First-principles data

crystal, space group, method, result
orthorhombic Co1 Fe1 Ir1 V1, Pmmm, r2SCAN meta-GGA, K0 207 GPa
tetragonal Ga1 Mn1 Pt1 Zn1, I-4m2, r2SCAN meta-GGA, average QTAIM atomic volume of Mn 11.3 Å3; average QTAIM atomic volume of Pt 21.0 Å3; average QTAIM atomic volume of Zn 11.9 Å3; average QTAIM atomic volume of Ga 13.2 Å3
orthorhombic Ge1 Ni1 Pr1, Pnma, r2SCAN meta-GGA, average interband ε₂ between 800 and 2500 nm 22
cubic Cr4 Mo1 Nb1, F-43m, r2SCAN meta-GGA, Fermi-level DOS projected onto Nb 4d orbitals (per eV per Nb atom) 1.09; Fermi-level DOS projected onto Mo 4d orbitals (per eV per Mo atom) 1.18; Fermi-level DOS projected onto Cr 3d orbitals (per eV per Cr atom) 1.04